With BEEF-vdW, we obtain for Ti3SnO8 (space group No. 21) an E_mix (ref. TiO2 and SnO2, both I41/amd) of 18.63 meV atom⁻¹.